Computed values

Ag in place of one Ru atom in the top plane of the stepped Ru(10-15) surface
functional: rev-vdW-DF2
Δz of Ag from the topmost clean-surface atoms (positive outward): 0.34 Å
Ag displacement from the ideal lattice site: 0.35 Å
shortest Ag–Ru distance: 2.81 Å
Bader effective charge of Ag: -0.12 e
greatest distance moved by a host atom: 0.08 Å

Ag_Ni substitutional defect 3.8 Å beneath the Ni-terminated (100) surface of δ-Ni₂Si, lattice constants ordered b < a < c
functional: rev-vdW-DF2
Δz of Ag from the topmost clean-surface atoms (positive outward): -3.65 Å
Ag displacement from the ideal lattice site: 0.13 Å
shortest Ag–Si distance: 2.43 Å
shortest Ag–Ni distance: 2.62 Å
Bader effective charge of Ag: -0.36 e
greatest distance moved by a host atom: 0.26 Å